## Al1 Au5 Sr2 (space group I4mm)
DFT (r2SCAN) results
bare conduction-electron plasma energy E_p: 4.80 eV
lowest bare plasma energy over all polarisations: 3.31 eV
plasmonic quality factor −ε_1/ε_2 at 633 nm: 0.22
percentage of solar radiation absorbed by an opaque slab: 35 %
light transmittance τ_v of a 10 nm layer: 25 %
spectral width of the hyperbolic regime: 0.00 eV

## LaAgSe2 (space group P212121)
hybrid DFT (HSE06) results
calculated band gap: 2.4 eV